Simulation summary

rev-vdW-DF2//r2SCAN+rVV10 gives the removal of one surface atom as WF4(g) on W(110) surface carrying 10.6 adsorbed fluorine atoms per nm², with no termination before adsorption (0.85 nm² surface cell) (remark: not checked against measurements; an upper bound) an energy cost of removal at the easiest site found, with any ligands abstracted from the surface of 6.55 eV.
rev-vdW-DF2//r2SCAN+rVV10 gives the removal of one surface atom as AlCl(g) on initially bare Al(100), after adsorbing 0.8 Cl per nm² (1.27 nm² cell) (remark: not checked against measurements; an upper bound) an energy cost of removal at the easiest site found, with any ligands abstracted from the surface of 1.94 eV.
rev-vdW-DF2//r2SCAN+rVV10 predicts that the removal of one surface atom as ZrBr4(g) on initially bare monoclinic ZrO2(-111), after adsorbing 6.8 HBr per nm² (1.33 nm² cell) (remark: not checked against measurements; a rebuilt layer, which a real surface needn't reach; an upper bound) has an energy cost of removal at the easiest site found, with any ligands abstracted from the surface of 3.86 eV.
RPBE//r2SCAN+rVV10 predicts that the removal of one surface atom as SiF4(g) on initially bare Si0.5Ge0.5(100), with buckled dimers (p(2×2)), after adsorbing 9.8 F per nm² (1.23 nm² cell) (remark: not checked against measurements; a rebuilt layer, which a real surface needn't reach; an upper bound; one random arrangement of the alloy) has an energy cost of removal at the easiest site found, with any ligands abstracted from the surface of 0.80 eV.
HSE06//r2SCAN+rVV10 predicts that the removal of one surface atom as SiF4(g) on mixed H/F-terminated Si(111), made from the one-H-per-top-Si-atom surface by replacing 5.2 H per nm² with F (1.15 nm² surface cell) (remark: not checked against measurements; an upper bound) has an energy cost of removal at the easiest site found, with any ligands abstracted from the surface of 5.11 eV.
r2SCAN+rVV10 predicts that the removal of one surface atom as CuBr(g) on Cu(100) surface carrying 1.0 adsorbed bromine atoms per nm², with no termination before adsorption (1.01 nm² surface cell) (remark: not checked against measurements; an upper bound) has an energy cost of removal at the easiest site found, with any ligands abstracted from the surface of 4.69 eV.
RPBE//r2SCAN+rVV10 gives the removal of one surface atom as NH3(g) on a-Si<sub>3</sub>N<sub>4</sub> with mixed NH<sub>2</sub>/NH termination (restructured, HF uptake of 1.7 molecules nm⁻²) (1.16 nm² surface cell) (remark: not checked against measurements; a rebuilt layer, which a real surface needn't reach; an upper bound; one patch of a glass that a learned potential made) an energy cost of removal at the easiest site found, with any ligands abstracted from the surface of 1.22 eV.
HSE06//r2SCAN+rVV10 predicts that the removal of one surface atom as NH3(g) on previously adsorbate-free (10-10) face of AlN loaded with 3.2 HCl per square nanometer (0.93 nm² surface cell) (remark: not checked against measurements; an upper bound) has an energy cost of removal at the easiest site found, with any ligands abstracted from the surface of 5.77 eV.
rev-vdW-DF2//r2SCAN+rVV10 gives the removal of one surface atom as MoOCl4(g) on Mo(110), with half a layer of O in threefold hollows (2×1), after adsorbing 14.3 Cl per nm² (1.12 nm² cell) (remark: not checked against measurements; a rebuilt layer, which a real surface needn't reach; an upper bound) an energy cost of removal at the easiest site found, with any ligands abstracted from the surface of 2.04 eV.
RPBE//r2SCAN+rVV10 gives the removal of one surface atom as CH2(g) on initially bare diamond(100), with symmetric dimers (2×1), after adsorbing 23.7 H per nm² (1.01 nm² cell) (remark: not checked against measurements; a rebuilt layer, which a real surface needn't reach; an upper bound; r2SCAN+rVV10's magnetism here may be an artefact) an energy cost of removal at the easiest site found, with any ligands abstracted from the surface of 3.88 eV.
r2SCAN+rVV10 gives the removal of one surface atom as GaCl(g) on Cl/GaAs(110) with 4.4 Cl atoms nm⁻² adsorbed on the originally clean surface (1.35 nm² surface cell) (remark: not checked against measurements; a rebuilt layer, which a real surface needn't reach; an upper bound) an energy cost of removal at the easiest site found, with any ligands abstracted from the surface of 3.52 eV.
RPBE//r2SCAN+rVV10 gives the removal of one surface atom as InCl3(g) on Cl/InP(110) with 5.4 Cl atoms nm⁻² adsorbed on the originally clean surface (1.47 nm² surface cell) (remark: not checked against measurements; a rebuilt layer, which a real surface needn't reach; an upper bound) an energy cost of removal at the easiest site found, with any ligands abstracted from the surface of 1.59 eV.
RPBE//r2SCAN+rVV10 predicts that the removal of one surface atom as AlI3(g) on initially bare NiAl(110), after adsorbing 4.3 I per nm² (0.92 nm² cell) (remark: not checked against measurements; an upper bound) has an energy cost of removal at the easiest site found, with any ligands abstracted from the surface of 2.70 eV.
r2SCAN+rVV10 gives the removal of one surface atom as H2O(g) on HCl/m-HfO<sub>2</sub>(-111) at a coverage of 10.7 HCl per nm², starting from the clean surface (1.31 nm² surface cell) (remark: not checked against measurements; a rebuilt layer, which a real surface needn't reach; an upper bound) an energy cost of removal at the easiest site found, with any ligands abstracted from the surface of 0.94 eV.
HSE06//r2SCAN+rVV10 predicts that the removal of one surface atom as H2O(g) on initially bare a-Al<sub>2</sub>O<sub>3</sub> with 7.2 HF adsorbed per nm² (1.11 nm² surface cell) (remark: not checked against measurements; a rebuilt layer, which a real surface needn't reach; an upper bound; one patch of a glass that a learned potential made) has an energy cost of removal at the easiest site found, with any ligands abstracted from the surface of 1.73 eV.
rev-vdW-DF2//r2SCAN+rVV10 predicts that the removal of one surface atom as AlCl3(g) on Cl/RuAl(110) with 8.0 Cl atoms nm⁻² adsorbed on the originally clean surface (1.00 nm² surface cell) (remark: not checked against measurements; an upper bound; r2SCAN+rVV10's magnetism here may be an artefact) has an energy cost of removal at the easiest site found, with any ligands abstracted from the surface of 3.72 eV.
rev-vdW-DF2//r2SCAN+rVV10 predicts that the removal of one surface atom as H2O(g) on α-cristobalite SiO2(101) with 4.9 F per nm², after adsorbing 1.2 HF per nm² (1.63 nm² cell) (remark: not checked against measurements; a rebuilt layer, which a real surface needn't reach; an upper bound) has an energy cost of removal at the easiest site found, with any ligands abstracted from the surface of 0.08 eV.
HSE06//r2SCAN+rVV10 gives the removal of one surface atom as SnF4(g) on surface-fluorinated rutile SnO<sub>2</sub>(110) with F in terminal (4.7 nm⁻²) and bridging (4.7 nm⁻²) sites, plus 2 F in place of each of 1.6 O atoms per nm² (1.29 nm² surface cell) (remark: not checked against measurements; a rebuilt layer, which a real surface needn't reach; an upper bound; sensitive to the slab's thickness) an energy cost of removal at the easiest site found, with any ligands abstracted from the surface of 2.20 eV.
RPBE//r2SCAN+rVV10 gives the removal of one surface atom as GeH4(g) on initially bare Ge(100), with buckled dimers (p(2×2)), after adsorbing 6.3 H per nm² (1.28 nm² cell) (remark: not checked against measurements; an upper bound) an energy cost of removal at the easiest site found, with any ligands abstracted from the surface of 2.88 eV.
r2SCAN+rVV10 gives the removal of one surface atom as RuF4(g) on Ru(0001) surface carrying 15.9 adsorbed fluorine atoms per nm², with no termination before adsorption (0.76 nm² surface cell) (remark: not checked against measurements; an upper bound) an energy cost of removal at the easiest site found, with any ligands abstracted from the surface of 2.77 eV.
r2SCAN+rVV10 predicts that the removal of one surface atom as TiF(g) on F/TiN(100) with 16.8 F atoms nm⁻² adsorbed on the originally clean surface (0.71 nm² surface cell) (remark: not checked against measurements; a rebuilt layer, which a real surface needn't reach; an upper bound; the slab may be too thin) has an energy cost of removal at the easiest site found, with any ligands abstracted from the surface of 7.53 eV.
r2SCAN+rVV10 predicts that the removal of one surface atom as AuBr(g) on Au(100) surface carrying 8.9 adsorbed bromine atoms per nm², with no termination before adsorption (1.34 nm² surface cell) (remark: not checked against measurements; a rebuilt layer, which a real surface needn't reach; an upper bound) has an energy cost of removal at the easiest site found, with any ligands abstracted from the surface of 2.89 eV.
RPBE//r2SCAN+rVV10 gives the removal of one surface atom as H2O(g) on surface-fluorinated bixbyite In<sub>2</sub>O<sub>3</sub>(111) (3.4 × 10¹⁴ bridging F/cm²) after HF uptake of 1.1 × 10¹⁴ cm⁻² (1.78 nm² surface cell) (remark: not checked against measurements; a rebuilt layer, which a real surface needn't reach; an upper bound) an energy cost of removal at the easiest site found, with any ligands abstracted from the surface of 0.82 eV.
rev-vdW-DF2//r2SCAN+rVV10 gives the removal of one surface atom as H2O(g) on HBr-adsorbed β-Ga<sub>2</sub>O<sub>3</sub>(010) (rearranged, initially clean, 7.3 molecules/nm²) (1.37 nm² surface cell) (remark: not checked against measurements; a rebuilt layer, which a real surface needn't reach; an upper bound) an energy cost of removal at the easiest site found, with any ligands abstracted from the surface of 1.81 eV.